Computed values

Crystal, Space group, System, Theory, Remark, Result
pre-reaction adduct of CoCl₂ and CH₃CH(CH₃)OH on the gas-phase protolysis path yielding Co(CH₃CH(CH₃)O)Cl + HCl, -, spin multiplicity 4, ωB97M-V//ωB97X-D3(BJ), not checked against measurements, relative enthalpy at 298 K (vs. separated reactants) -98.2 kJ/mol
HF-induced Si–H bond breaking in the silicon model cluster SiH(SiH₃)₂–H in water, -, "no explicit water beyond the model, etchant concentration 1 mol·L⁻¹, direct mechanism, no adduct formed", ωB97M-V/SMD//B3LYP-D4, this method missed its lab check; the change with temperature is unreliable, Gibbs free energy barrier at 80 °C (largest rise from the reactants or any preceding minimum) 175.1 kJ/mol; log10(k_Eyring/s⁻¹) per bond at 80 °C with 1 mol/L etchant -13.0
bare Re(0001), -, "ordered monolayer of the phosphonic acid C8H19O3P (R-PO(OH)2 → RPO3H* + ½ H2, R = octyl)", rev-vdW-DF2, this kind of calculation missed its lab check, "energetically most favorable coverage on a per-molecule basis (out of 3.81, 4.36 and 5.08) 5.08 molecules/nm²"
pristine GaN(101̄0), -, "ordered monolayer of the phosphonic acid C6H7O3P (R-PO(OH)2 → RPO3H* + H*, R = phenyl, H* on a surface anion), grafting density 4.06 molecules/nm², 2 per simulation cell", optB88-vdW on rev-vdW-DF2 geometries, "not checked against measurements; protons moved, so the layer isn't quite the equation's product", reaction energy per molecule relative to the uncoated surface and gas-phase molecules (negative = favorable) -4.85 eV
"threefold As with two Ga and one As neighbour, carrying a dangling bond, near the interface of Al₂O₃ on As-terminated GaAs(001)", -, "1.6 Å into the GaAs from interface 2, the lower As-terminated (001) face of GaAs against Al2O3, total charge 0, reaction: As-H + H2O → As-OH + H2", DFT (r2SCAN), "one path at one site in one model; a route with other bond changes is lower; an end point may not be fully relaxed; more than one step, with one saddle converged; a lower spin state wasn't relaxed; not checked against measurements", backward barrier 1.98 eV
β-Si₃N₄, -, "carbon–carbon defect pair (C(Si)–C(Si)), most stable configuration of each charge state", DFT (r2SCAN), the supercell may bias an open shell's anisotropy; not checked against measurements, "rate of change of the formation energy with equibiaxial tensile strain in (001), charge +1, Fermi level at the top of the valence band 187 meV/%; rate of change of the formation energy with uniaxial-stress tensile strain along [100], q = +1, Fermi energy at the valence band edge, lowest value over orientations -52 meV/%; max ∂E_form/∂ε for [100] uniaxial stress, tension positive, maximum taken over orientations, charge state q = +1, εF = VBM 166 meV/%"
Cl_O in amorphous In-Ga-Zn-O (In:Ga:Zn = 1:4:1), -, "site-averaged, EF at the CBM, relative to ½Cl₂ and ½O₂", HISS, "a learned potential made the glass; not checked against measurements; some of its traps are shallow in r2SCAN, and may ionise in a larger cell", formation energy of the defect in the -1 charge state 3.32 eV
F-terminated α-Al₂O₃(0001) (10.2 F/nm²), -, "ligand transfer F* + Al(CH3)3 → CH3* + AlF(CH3)2, which hands CH3 to a top Al atom (originally bonded to 2 O and 2 F; already with 2 CH3 in place of as many F), periodic surface cell, 1.37 nm² in area", r2SCAN+rVV10, the starting surface has a lower form, C-Al separation at the saddle point (bond formed in the reaction) 2.01 angstrom; Al-F separation at the saddle point (bond formed in the reaction) 2.30 angstrom; Al-C separation at the saddle point (bond broken in the reaction) 2.99 angstrom; lower bound on the imaginary frequency of the transition state 96 cm-1
wurtzite ZnS with Mg on 16.7% of the cation sites, -, "stress-free, one quasi-random Zn40Mg8S48 cell", hybrid DFT (HSE06), not checked against measurements, electromechanical coupling coefficient k_t² 0.6 %
"H_ad–Ru_W complex, free-standing 2H-phase WS₂ single layer", -, -, hybrid DFT (HSE06), -, "preferred charge state when the Fermi level lies at the middle of the band gap 0.00 e; maximum stable defect charge q_max 1 e; stable charge state, min. -1 e"
"amorphous mixed oxide of indium, gallium and zinc in the atomic proportions 2:3:1", -, "O atom (bonded to 3 Ga at 1.84 to 1.95 Å), quenched, defect-free, sample ID 5", LAK on r2SCAN geometries, such values missed their lab check; a learned potential made the glass, ¹⁷O quadrupole coupling C_Q (eQV_zz/h) 4.36 MHz
OsSi, "Pm3̄m, #221", "substrate-free layer, 0.21 nm thick, parallel to the (110) plane, 1-atomic-layer slab", RPBE on rescaled r2SCAN geometries, this method missed its lab check on elements' work functions, WF 5.15 eV
In dangling bond with two As and two O back-bonds close to the interface between Al₂O₃ and the In-terminated InAs(001) surface, -, "1.0 Å into the InAs from interface 1, the upper cation-terminated (001) face of InAs against Al2O3, total charge 0, reaction: In• + HF → In-F + H", HISS, "one path at one site in one model; the released atom ends up bonded, not free; an end point may not be fully relaxed; may include a change elsewhere in the stack; the path dips below its start; the reactants have a lower arrangement; a carrier stays in the bands, so the reacting atoms have another charge; not checked against measurements", energy barrier from the initial state to the transition state 0.49 eV; energy change of the reaction (products minus reactants) 0.07 eV
InGaZnO₄, "P2/m, #10", "nitrogen–silicon defect pair (N(O)–Si(Ga)), ordered cations, at the O site with nearest neighbours 2 Ga + 2 Zn (d_avg = 2.03 Å), spin moment 1 μB in the +3 charge state and 0 μB in the +2 charge state", DD-r2SCAN + one-dimensional multiphonon theory with HSE06 coupling, "the pair isn't bound at some charges; the carrier changes its orbital on the way; from an extrapolated curve; the repulsion is overstated; such values missed their lab check badly, and real capture can be far faster", hole capture cross section by direct multiphonon emission at 300 K for the defect in charge state +2 4.9e-21 cm²
gaseous PtF4, -, name: platinum tetrafluoride, binary-encounter-Bethe (BEB) theory on G0W0 levels//ωB97X-D3(BJ), not checked against measurements, maximum total EI cross section 9.78 Å²; position of the maximum in the electron ionisation cross-section 110 eV
TiN(100) clean surface, -, "reaction AlCl3 → AlCl2* + Cl* (dissociative adsorption), slab model with a 1.16 nm² lateral cell", rev-vdW-DF2//r2SCAN+rVV10, not checked against measurements; its electronic state is in doubt, adsorption energy before reaction (negative if bound) -2.63 eV
hydrogenated amorphous Si network (H₁₂Si₁₀₈) in which 10% of the atoms are H, -, "one Xe atom, energetically preferred site in one glass model, centered 2.55 Å from the nearest atom of the unperturbed network, closest approach Xe–H at 2.72 Å", PBE0-D3(BJ) on r2SCAN+rVV10 geometries, not checked against measurements; a learned potential made the glass, E(host + dissolved gas) − E(host) − E(free gas) -0.37 eV
reaction [Sc(H₂PO₄)(H₂O)₅]²⁺ + H₂PO₄⁻ ⇌ [Sc(H₂PO₄)₂(H₂O)₄]⁺ + H₂O in aqueous solution, -, "ligand, in any protonation state: phosphate", PBE0-D3(BJ)/SMD//B3LYP-D4 with no outer waters, the same calculation in ωB97M-V/SMD missed its lab check; the method's mean absolute error on like measurements is 10.0 log units, log K for binding at 25 °C 10.7
La₂Si₂O₇ with an amorphous structure, -, "one H2 molecule, at one cell's bottleneck, in a ring of 3 La, 2 Si and 5 O atoms, centred 1.97 Å from the nearest atom of the undisturbed glass, closest contact H to O 1.99 Å", transition-state theory on r2SCAN+rVV10, not checked against measurements; a learned potential made the glass; bonds of the glass change; the barrier is only a lower bound for its path; a lower path may be missing; uncertain by an order of magnitude or more; a real film may be far more permeable, "log10(P in mol/m/s/Pa) for the given cell, dilute-gas regime, 25 °C -29.2; log10(P in mol/m/s/Pa) for the given cell, dilute-gas regime, 200 °C -23.4; log10(P in mol/m/s/Pa) for the given cell, dilute-gas regime, 400 °C -20.4; log10(P in mol/m/s/Pa) for the given cell, dilute-gas regime, 900 °C -17.3"
low quartz (SiO₂), -, "aluminum–vacancy defect pair (Al(Si)–Va(O)), spin state with total moment 0 μB for defect charge +1 and 1 μB for defect charge 0, metastable form of the defect at charge 0", HISS, one charge is never the lowest (negative U); this method missed its lab check, (0/+) CTL above the VBM 6.59 eV; (0/+) CTL below the CBM 2.39 eV
WO₃, "P2₁/c, #14", "interstitial platinum (Ptᵢ), μi = μi(pure element) for every species", r2SCAN with HSE06 band edges, a lower state may be missing; not checked against measurements, formation energy with the Fermi level at midgap -0.33 eV; favoured charge state with the Fermi energy at the middle of the band gap 4 e
β-Ga₂O₃, "C2/m, #12", "iron–sulfur defect pair (Fe(Ga)–S(O)), charge 0, spin 5/2, on the O site with 3 Ga at a mean 1.91 Å and the Ga site with 6 O at a mean 2.00 Å, about C1 symmetry, nucleus: O with 2 Ga at 1.84 Å and 1 Fe at 1.94 Å, 1.94 Å from the atom with the most spin", hybrid DFT (HSE06), -, PAW-sphere p spin population of the atom 0.092 electrons
HfZrO4, Pc, "Sr on Hf's site next to interstitial H, polar orthorhombic phase, Hf and Zr in alternate (001) planes, charge 0, spin 1/2, about C1 symmetry, nucleus: Zr with 7 O at 2.02 to 2.31 Å, 2.1 Å from the atom with the most spin", hybrid DFT (HSE06), this charge is never the stable one; the isotropic part lacks core polarization, Zr-91 spin-dipolar hyperfine constant A_dip (A∥ = A_iso + 2A_dip) 0.84 MHz
reactant-complex minimum on the gas-phase potential energy surface for the oxidative addition MoI₄ + Si₂H₆ → Mo(SiH₃)₂I₄, -, triplet multiplicity, ωB97M-V//ωB97X-D3(BJ), not checked against measurements, relative enthalpy at 298 K (vs. separated reactants) -10.6 kJ/mol
decomposition of AlCl₃* to AlCl₂* + Cl* on Al/Sc-terminated Al₃Sc(111) preloaded with 3.0 (Cp)/nm², -, slab area 2.03 × 10⁻¹⁴ cm² per cell, harmonic transition-state theory on RPBE//rev-vdW-DF2, "the saddle has no imaginary mode on a rigid slab; the surface itself rearranges; may include a further rebuilding of the surface; may be too fast, as any rise to the separated fragments isn't counted", "log10 of the reactive sticking coefficient at 300 °C, neglecting site blocking by the layer -8.7"
rock salt Al0.67Sc0.33N with Si on 4.17% of the cation sites and C on 4.17% of the anion sites, -, "stress-free, one quasi-random Al30Sc16Si2C2N46 cell", HSE06 on r2SCAN+rVV10 geometries, this method missed its lab check, calculated VBM–CBM gap (counting any defect levels) 2.35 eV
"Si₂₈B₆P₄O₇₅ glass (a borophosphosilicate with Si, B and P in the atomic proportions 14:3:2)", -, "reaction Si-O + CH3OH → Si-OCH3 + H-O of one molecule with one Si-O bond, site selected as typical, Si–O distance 1.6 Å, first shell of 4 O for the attacked Si and 2 Si for the leaving O, Si–O–Si = 138°", r2SCAN on r2SCAN+rVV10 geometries, not checked against measurements; the glass is a bond-switching model, energy of the pre-reaction complex relative to the gas-phase molecule and the bare glass 0.51 eV
gas-phase ligand exchange between TaH(CH₃)₃Cl and AlH₃ to form TaH₂(CH₃)₃ and AlH₂Cl, -, -, collision-limit rate theory on ωB97M-V//ωB97X-D3(BJ), "not checked against measurements; no saddle was found, and the real rate may be far lower; the pair may be trapped as a complex", upper bound on log10(reaction probability per collision) at 100 °C (high-pressure limit) -0.6; upper bound on log10(reaction probability per collision) at 200 °C (high-pressure limit) -0.3; upper bound on log10(reaction probability per collision) at 300 °C (high-pressure limit) -0.2; upper bound on log10(reaction probability per collision) at 400 °C (high-pressure limit) -0.2
S substituting for Co at the coincidence interface of Si-terminated CoSi2(111) with N-terminated wurtzite AlN(000-1), -, "substituting on the most compressed Co site, one solute atom per 1.10 nm², matched at 9:13 surface cells, rotated by 13.9°, AlN strained by 0.7% and 0.7%", DFT (r2SCAN), "not checked against measurements; an idealized interface, with no sites tried inside the AlN", segregation energy from substitutional solution in the CoSi₂ bulk (negative when the solute is bound) 0.67 eV
solid La(C17H29)2(BH4) (C17H29 has SMILES CC(C)(C)c1cc(C(C)(C)C)[c-](C(C)(C)C)c1), -, "C2/c molecular solid, 2 f.u. in each primitive cell, hypothetical packing borrowed from the analogous dysprosium compound", PBE0-D4//rev-vdW-DF2, the same calculation in rev-vdW-DF2 missed its lab check on differences between like compounds; the molecule's bonding changes as it leaves the crystal, "static sublimation energy without vibrational contributions 120.9 kJ/mol; sublimation enthalpy at 298 K, estimated as the static lattice energy magnitude minus 2RT 116.0 kJ/mol; D4 London dispersion contribution to the sublimation energy (no vibrations) 157.4 kJ/mol"
pristine (001) facet of m-HfO₂, -, "F atom (in F4Mo; bonded to Mo; F-Mo 1.86 Å) of reacted MoF6 (split into F4Mo (on Hf and O) and 2 × F (on Hf)), at a coverage of 0.95/nm²", PBEsol ΔSCF on r2SCAN+rVV10 geometries, "not checked against measurements; the surface is metastable, as it has a lower form; other products may be lower", chemical shift ΔEb of the fluorine 1s binding energy relative to fluorine bonded to molybdenum in MoF₆ vapour -2.42 eV
gaseous IrCp(thf), -, name: (cyclopentadienyl)(tetrahydrofuran)iridium, binary-encounter-Bethe (BEB) theory on Hartree-Fock orbitals with an ωB97M-V threshold, not checked against measurements; a ground state's spin is unsure, "σ_ion (total, electron impact, 8 eV) 0.943 Å²; σ_ion (total, electron impact, 10 eV) 2.36 Å²; σ_ion (total, electron impact, 12 eV) 4.14 Å²"